Simulation summary

BEEF-vdW + harmonic transition-state theory on rescaled rev-vdW-DF2 geometries and vibrations predicts that O diffusion into the Al/Co-terminated CoAl(110) surface (the most weakly bound atom of an adsorbed layer of 4.4 O atoms/nm² (3 per cell), with the others left on the surface, from its most stable site on the surface to that up to 2.15 Å deep) (remark: not checked against measurements; a lower route may have been missed; the saddle leads to a state with another adatom moved) has a common logarithm of the first-order rate constant (s⁻¹) at 200 °C of -11.7, a common logarithm of the first-order rate constant (s⁻¹) at 300 °C of -7.4 and a common logarithm of the first-order rate constant (s⁻¹) at 400 °C of -4.3.